DFT results

Calculations on a Ti substitutional on In in rhombohedral ordered In0.25Al0.75P0.25As0.75 (R3m, rhombohedral) (1 in every 4 substituted) with r2SCAN+D3(BJ)-ATM yield a calculated largest energy gap near the Fermi level of 0.914 eV and a calculated energy gap between occupied and unoccupied states of 0.000 eV.
With DFT (LDA), we obtain for monoclinic Ca2 Mn1 Se4 Sn1 (P2/m, monoclinic) a calculated largest energy gap near the Fermi level of 0.789 eV and a calculated energy gap between occupied and unoccupied states of 0.789 eV.